Rh2BiTe3 (P-3, No. 147), selenium dopant on a tellurium site, substitution level 1/18 | optPBE-vdW | calculated energy of the lowest unoccupied state relative to the highest occupied state 0.000 eV